Calculated properties

r2SCAN molecular dynamics run on adsorbate-free Pt(111), one impact of a neutral 6.8 eV Xe atom, approach at 30° from perpendicular, extrapolated incoming path passing two first-layer Pt atoms at 1.76 and 1.02 Å, target temperature 0 K (remark: one trajectory, not a mean) finished: greatest depth of the Xe (below the host's highest atom, negative above it) = -1.72 Å, closest approach of the projectile to any Pt atom = 2.23 Å, greatest recoil energy of any of the slab's Pt atoms = 1.10 eV